Simulation summary

## fluorinated (-111) surface of monoclinic HfO2 with 18.3 F atoms per nm², surface Hf atom (bonded to 4 F and 4 O; 2.2 Å below the adsorbate-free surface's top heavy atom) beside intact adsorbed EtCOOH, surface concentration Γ = 0.76 nm⁻²
HSE06 ΔSCF on r²SCAN+rVV10 geometries results
remark: its lab check passed, but had no case like this; the surface is metastable, as it has a lower form; its calibration, in a metal, may not carry over; a bond of the surface opens; less sure for a transition metal in a compound
Hf 4f7/2 BE (vs. E_vac of the adsorbate-free surface, one-point calibration to experiment): 24.85 eV